Calculated properties

PBE+U run on Al12Mn5Eu2 (space group R-3m) finished: ΔEf = -0.23 eV per atom
LDA run on CdSnS2 (space group P4/mmm) finished: ΔEf = -0.56 eV per atom
PBEsol run on NbTaLi2O6 (space group R-3) (remark: doubtful: it includes the strain energy of another functional's geometry) finished: ΔEf = -2.69 eV per atom
r2SCAN+rVV10 run on Ge4SSe2Te (space group Pm) (remark: doubtful: it includes the strain energy of another functional's geometry) finished: ΔEf = -0.16 eV per atom